Calculated properties

## aqueous [Au(C2H3N3)(H2O)3]³⁺, square planar, singlet, ligand bound by 1 ring N, protonated at ring N; ligand, in any protonation state: 1,2,4-triazole
B3LYP-D4/C-PCM with no outer waters results
O-H bond distance (most positive H): 0.982 angstrom
ZPE correction: 370.7 kJ mol⁻¹
number of atoms coordinated to Au: 4

## [In(N₂H₅)(OH)(H₂O)₄]³⁺ in aqueous solution, octahedral, singlet, ligand bound by 1 amine N, protonated at amine N; ligand, in any protonation state: hydrazine
B3LYP-D4/C-PCM with no outer waters results
O-H bond distance (most positive H): 0.974 angstrom
ZPE correction: 475.5 kJ mol⁻¹
number of atoms coordinated to In: 6

## aqueous [TiO(C2H3O2)(OH)2(H2O)2]⁻, distorted octahedral, singlet, ligand bound by 1 carboxyl O; ligand, in any protonation state: acetate
B3LYP-D4/C-PCM with no outer waters results
O-H bond distance (most positive H): 0.970 angstrom
ZPE correction: 337.0 kJ mol⁻¹
number of atoms coordinated to Ti: 6

## aqueous species Co(CH₃S)(H₂O)₅⁺, octahedral, quartet, ligand bound by 1 thiol S; ligand, in any protonation state: methanethiolate
B3LYP-D4/C-PCM with no outer waters results
O-H bond distance (most positive H): 0.970 angstrom
ZPE correction: 419.7 kJ mol⁻¹
number of atoms coordinated to Co: 6

## uncharged aqueous species [MoOCl(OH)₂(H₂O)₂], distorted octahedral, S = 1/2
B3LYP-D4/C-PCM with no outer waters results
O-H bond distance (most positive H): 0.974 angstrom
ZPE correction: 207.9 kJ mol⁻¹
number of atoms coordinated to Mo: 6

## Sb(C₆H₄O₂)(OH)₂⁻ (aq), seesaw, singlet, ligand bound by 2 phenolic O; ligand, in any protonation state: catecholate
B3LYP-D4/C-PCM with no outer waters results
O-H bond distance (most positive H): 0.972 angstrom
ZPE correction: 292.4 kJ mol⁻¹
number of atoms coordinated to Sb: 4

## aqueous species Mg(H₂PO₄)(H₂O)₅⁺, octahedral, singlet, ligand bound by 1 phosphoryl O, protonated at phosphoryl O ×2; ligand, in any protonation state: phosphate
B3LYP-D4/C-PCM with no outer waters results
O-H bond distance (most positive H): 0.973 angstrom
ZPE correction: 423.4 kJ mol⁻¹
number of atoms coordinated to Mg: 6

## Co(HO₂)₃(H₂O)₃⁻ (aq), octahedral, quartet, ligand bound by 3 O, protonated at O ×3; ligand, in any protonation state: peroxide
B3LYP-D4/C-PCM with no outer waters results
O-H bond distance (most positive H): 0.969 angstrom
ZPE correction: 324.7 kJ mol⁻¹
number of atoms coordinated to Co: 6

## [TiF₅(H₂O)]²⁻ dianion in the aqueous phase, oct., spin mult. 2
B3LYP-D4/C-PCM with no outer waters results
O-H bond distance (most positive H): 0.971 angstrom
ZPE correction: 84.4 kJ mol⁻¹
number of atoms coordinated to Ti: 6

## aqueous species Cd(C₃H₃N₂)(H₂O)₅⁺, octahedral, singlet, ligand bound by 1 ring N; ligand, in any protonation state: pyrazole
B3LYP-D4/C-PCM with no outer waters results
O-H bond distance (most positive H): 0.971 angstrom
ZPE correction: 470.3 kJ mol⁻¹
number of atoms coordinated to Cd: 6

## aqueous species TiO(C₂H₄O₂)(H₂O)₄²⁺, distorted octahedral, singlet, ligand bound by 1 carboxyl O, protonated at carboxyl O; ligand, in any protonation state: acetate
B3LYP-D4/C-PCM with no outer waters results
O-H bond distance (most positive H): 0.972 angstrom
ZPE correction: 430.7 kJ mol⁻¹
number of atoms coordinated to Ti: 6

## aqueous species WO(OH)₂(H₂O)₃⁺, distorted octahedral, S = 1/2
B3LYP-D4/C-PCM with no outer waters results
O-H bond distance (most positive H): 0.974 angstrom
ZPE correction: 274.0 kJ mol⁻¹
number of atoms coordinated to W: 6

## Ni(HO₂)₃(H₂O)₃⁻ (aq), octahedral, triplet, ligand bound by 3 O, protonated at O ×3; ligand, in any protonation state: peroxide
B3LYP-D4/C-PCM with no outer waters results
O-H bond distance (most positive H): 0.971 angstrom
ZPE correction: 325.5 kJ mol⁻¹
number of atoms coordinated to Ni: 6

## aqueous [TaF(OH)5]⁻, octahedral, singlet
B3LYP-D4/C-PCM with no outer waters results
O-H bond distance (most positive H): 0.968 angstrom
ZPE correction: 170.1 kJ mol⁻¹
number of atoms coordinated to Ta: 6

## aqueous [Fe(C2H8N2)(H2O)4]²⁺, octahedral, quintet, ligand bound by 2 amine N; ligand, in any protonation state: ethylenediamine
B3LYP-D4/C-PCM with no outer waters results
O-H bond distance (most positive H): 0.971 angstrom
ZPE correction: 553.8 kJ mol⁻¹
number of atoms coordinated to Fe: 6

## uncharged aqueous species [Ti(C₇H₅O₂)(OH)₃(H₂O)₂], distorted octahedral, singlet, ligand bound by 1 carboxyl O; ligand, in any protonation state: benzoate
B3LYP-D4/C-PCM with no outer waters results
O-H bond distance (most positive H): 0.971 angstrom
ZPE correction: 504.5 kJ mol⁻¹
number of atoms coordinated to Ti: 6

## aqueous species Pb(OH)(H₂O)₄⁺, roughly square pyramidal, singlet
B3LYP-D4/C-PCM with no outer waters results
O-H bond distance (most positive H): 0.971 angstrom
ZPE correction: 276.2 kJ mol⁻¹
number of atoms coordinated to Pb: 5

## uncharged aqueous species [MoO₂(C₆H₇O₇)(OH)], distorted octahedral, singlet, ligand bound by 1 alcohol O and 2 carboxyl O, protonated at carboxyl O ×3; ligand, in any protonation state: citrate
B3LYP-D4/C-PCM with no outer waters results
O-H bond distance (most positive H): 0.978 angstrom
ZPE correction: 425.8 kJ mol⁻¹
number of atoms coordinated to Mo: 6

## CrO(O₂)₂(OH)⁻ (aq), roughly pentagonal pyramidal, singlet, ligand bound by 4 O; ligand, in any protonation state: peroxide
B3LYP-D4/C-PCM with no outer waters results
O-H bond distance (most positive H): 0.971 angstrom
ZPE correction: 76.7 kJ mol⁻¹
number of atoms coordinated to Cr: 6

## aqueous species Ga(CHN₄)(H₂O)₅²⁺, octahedral, singlet, ligand bound by 1 ring N; ligand, in any protonation state: tetrazolate
B3LYP-D4/C-PCM with no outer waters results
O-H bond distance (most positive H): 0.974 angstrom
ZPE correction: 429.7 kJ mol⁻¹
number of atoms coordinated to Ga: 6

## uncharged aqueous species [Bi(OH)₃], trigonal-pyramidal coordination, total spin 0
B3LYP-D4/C-PCM with no outer waters results
O-H bond distance (most positive H): 0.972 angstrom
ZPE correction: 96.3 kJ mol⁻¹
harmonic Bi–ligand symmetric stretching frequency: 501 1/cm
number of atoms coordinated to Bi: 3

## uncharged aqueous species [MoO(NH₂OH)(OH)₃], distorted square pyramidal, doublet, ligand bound by 1 O on N, protonated at amine N; ligand, in any protonation state: hydroxylamine
B3LYP-D4/C-PCM with no outer waters results
O-H bond distance (most positive H): 0.970 angstrom
ZPE correction: 227.7 kJ mol⁻¹
number of atoms coordinated to Mo: 5

## uncharged aqueous species [Ba(HO₂)(OH)(H₂O)₆], distorted dodecahedral, singlet, ligand bound by 1 O, protonated at O; ligand, in any protonation state: peroxide
B3LYP-D4/C-PCM with no outer waters results
O-H bond distance (most positive H): 0.970 angstrom
ZPE correction: 437.9 kJ mol⁻¹
number of atoms coordinated to Ba: 8

## aqueous [Y(C2H5O7P2)(OH)(H2O)6]⁻, dodecahedral, singlet, ligand bound by 1 phosphoryl O, protonated at alcohol O and phosphoryl O; ligand, in any protonation state: 1-hydroxyethane-1,1-diphosphonate
B3LYP-D4/C-PCM with no outer waters results
O-H bond distance (most positive H): 0.971 angstrom
ZPE correction: 667.1 kJ mol⁻¹
number of atoms coordinated to Y: 8